Computed values

compound; space group; theory; photon-energy span of the hyperbolic band [eV]; C*; L* value; a* (redness/greenness); b*; minimum plasma energy over polarizations [eV]
hexagonal Y2PbC; P6_3/mmc, No. 194; r2SCAN+rVV10; 0.55; 10; 76; -2; 10; 1.29
tetragonal ZrGa3SiTe; P4/nmm, No. 129; DFT-r2SCAN; 0.05; 1; 86; 0.00; 1; 2.14
cubic Na2CdPb; F-43m, No. 216; DFT-r2SCAN; 0.00; 8; 86; -8; 2; 2.51
cubic Li2AuSb; F-43m, No. 216; DFT-r2SCAN; 0.00; 0.00; 70; 0.00; 0.00; 1.58